First-principles data

According to HSE06, KNaSe in F-43m, no. 216 (remark: doubtful: it includes the strain energy of another functional's geometry) has an energy of mixing from Na2Se and K2Se in the Fm-3m structure of 56.47 meV/atom.